Computed values

La6SbBi5 (C2/m) / MACE-MPA-0 (machine-learned potential) / shear modulus (Hill average): 30.60 GPa / Young's modulus (Hill average): 75.69 GPa / Poisson's ratio (Hill average): 0.237 / longitudinal speed of sound in a polycrystal: 3.438 km/s / transverse speed of sound in a polycrystal: 2.019 km/s / elastic Debye temperature: 200.2 K
Co4ZnAl3 (P4/mmm, no. 123), in the unit cell of Co4ZnGa3 / PET-OMat-S (machine-learned potential) / shear modulus (Hill average): 96.21 GPa / Young's modulus (Hill average): 238.6 GPa / elastic constant C11: 238.4 GPa / elastic constant C12: 111.8 GPa / elastic constant C13: 108.7 GPa / elastic constant C33: 242.5 GPa
Y6ScInN8 (P2/m) / PET-OMat-S (machine-learned potential) / shear modulus (Hill average): 106.2 GPa / Young's modulus (Hill average): 259.9 GPa / Poisson's ratio (Hill average): 0.224 / longitudinal speed of sound in a polycrystal: 7.099 km/s / transverse speed of sound in a polycrystal: 4.234 km/s / elastic Debye temperature: 577.4 K
SrCaO4 (C2/m, no. 12) / PBEsol / shear modulus (Hill average): 34.00 GPa / Young's modulus (Hill average): 89.43 GPa / Poisson's ratio (Hill average): 0.315 / longitudinal speed of sound in a polycrystal: 5.686 km/s / transverse speed of sound in a polycrystal: 2.955 km/s